DFT results

[HSE06+D3] chalcopyrite MgGeAs2: calculated electronic band gap = 1.78 eV
[HSE06 hybrid DFT] Bi16Ti15SnO56 (No. 2): calculated electronic band gap = 3.78 eV
[GW (G₀W₀@HSE06)] YInTe2 (No. 166), start: HSE06: calculated electronic band gap = 0.57 eV
[HSE06 hybrid DFT] Fe8HfSe15 (No. 1): calculated electronic band gap = 0.60 eV